DFT results

When the etch step *Hf + *OH + HBr(g) → *Hf-Br + H2O(g) (HBr turning OH into H2O) on aminated monoclinic HfO2(001) with bridging NH2 at 3.8 per nm² and bridging OH at 3.8 per nm² (surface area of 1.06 nm² per cell) is calculated with r2SCAN+rVV10 (remark: the surface is metastable, as it has a lower form), the Hf-Br separation at the saddle point (bond formed in the reaction) is 3.31 Å, the O-H separation at the saddle point (bond formed in the reaction) is 1.41 Å, the r(Br-H) at the TS, bond broken is 1.58 Å, the r‡(O-Hf), shorter of two cleaved bonds is 2.22 Å, the O-Hf distance at the transition state, a bond that the reaction breaks, longer of two is 2.25 Å and the lower bound on the barrier's imaginary frequency along the reaction coordinate at the transition state is 256 cm^-1.